DFT results

According to r²SCAN+rVV10, the reaction O-H* + MoCp2H2 → O-MoH(C5H5)2* + H2 (MoCp2H2 = bis(cyclopentadienyl)dihydridomolybdenum) at a full inhibitor layer of (dimethylamino)trimethylsilane (bound by SiMe3(NMe2) + H* → SiC3H9* + C2H7N; 2.8 per nm²) on a-SiO₂ slab with 4.1 surface OH per nm² (1.45 nm² cell) (remark: not checked against measurements; from a constrained structure, not a true saddle; one patch of a glass that a learned potential made; the slab has a lower form) has a transition-state energy relative to the separated reactants of 3.04 eV, an activation barrier relative to the adsorbed state of 3.63 eV and a ΔE_TS, inhibited minus uninhibited surface, each at its best site of 2.83 eV.
According to rev-vdW-DF2//r²SCAN+rVV10, the reaction Ru(tmm)(CO)3 → Ru(tmm)(CO)2* + CO* (Ru(tmm)(CO)3 = tricarbonyl(trimethylenemethane)ruthenium) at a full inhibitor layer of bis(dimethylamino)dimethylsilane (bound by SiMe2(NMe2)2 → SiC6H17N2* + ½ H2; 1.9 per nm²) on bare Ru(0001) (1.57 nm² cell) (remark: not checked against measurements; the inhibitors move aside, over an unknown barrier; the top may be a constrained point on the way into the layer) has a transition-state energy relative to the separated reactants of 1.05 eV and a ΔE_TS, inhibited minus uninhibited surface, each at its best site of 4.38 eV.